- MgIn2HfO6 [R3]: HSE calculated smallest direct gap 4.265 eV
- HfTa2WO10 [P4mm], +1.8% shear strain between [110] and [001]: optB86b-vdW calculated band gap 1.73 eV